Simulation summary

crystal & space group & theory & formation energy [eV atom⁻¹] \\
\hline
monoclinic Ga$_5$P$_4$As & Cm & MACE-MPA-0+D3(BJ) (machine-learned potential) & -0.40 \\